Computed values

Within transition-state theory on rev-vdW-DF2//r²SCAN+rVV10, the etch step (*O)Si(OH)3 + H2O(g) → *OH + Si(OH)4(g) (H2O breaking the last Si-O back bond, with a neighbouring group of the surface as the proton's relay; once the site has reacted with 2 H2O) on OH-functionalized amorphous SiO$_{2}$ at 4.1 OH/nm² (at the Si that starts bonded to O at 1.61, O at 1.61, O at 1.63 and O at 1.65 Å, whose 1.63 Å bond breaks, 1.45 nm² cell) (remark: r2SCAN+rVV10 missed its lab check on barriers; one patch of a glass that a learned potential made; one site of one small amorphous model; the products lie above the transition state; the surface is metastable, as it has a lower form) is found to have a log10(r/s⁻¹) for barrier crossing per vacant site from the gas at 1 Torr and 25 °C of -10.1, a log10(r/s⁻¹) for barrier crossing per vacant site from the gas at 1 Torr and 250 °C of -5.6, a log10(r/s⁻¹) for barrier crossing per vacant site from the gas at 1 Torr and 600 °C of -3.2, a log10(k/s⁻¹) for barrier crossing from the adsorbed state at 25 °C of -9.9, a log10(k/s⁻¹) for barrier crossing from the adsorbed state at 250 °C of -1.1 and a log10(k/s⁻¹) for barrier crossing from the adsorbed state at 600 °C of 3.5.
Within transition-state theory on HSE06-D3(BJ)//r²SCAN+rVV10 with a ωB97M-V cluster correction, the reaction SiHCl3(g) → SiHCl2* + Cl* (dissociative adsorption; SiHCl2 goes to the Ge atom and Cl to the Si atom) at two bonded surface atoms (bare Si and bare Ge) on otherwise hydrogen-terminated Si(110) surface (1.25 nm² cell) (remark: r2SCAN+rVV10 missed its lab check on barriers) is found to have a log10(rate/s⁻¹) per free site from the gas at 1 Torr, 400 °C of 1.4, a log10(rate/s⁻¹) per free site from the gas at 1 Torr, 600 °C of 1.3, a log10(rate/s⁻¹) per free site from the gas at 1 Torr, 800 °C of 1.3, a log10(rate/s⁻¹) per free site from the gas at 1 Torr, 1000 °C of 1.4, a log10(k/s⁻¹) from the adsorbed state at 400 °C of 9.2 and a log10(k/s⁻¹) from the adsorbed state at 600 °C of 9.7.
Within transition-state theory on ωB97M-V//r²SCAN+rVV10 with a CCSD(T) cluster correction, the reaction H2(g) + Cl* → H* + HCl(g) (exchange with a surface group; the two bonds swap partners) at a surface Si atom on Si(001)-2x1:Cl (2.36 nm² cell) (remark: not checked against measurements) is found to have a log10(rate/s⁻¹) per free site from the gas at 1 Torr, 400 °C of -11.9, a log10(rate/s⁻¹) per free site from the gas at 1 Torr, 600 °C of -8.2, a log10(rate/s⁻¹) per free site from the gas at 1 Torr, 800 °C of -5.8 and a log10(rate/s⁻¹) per free site from the gas at 1 Torr, 1000 °C of -4.2.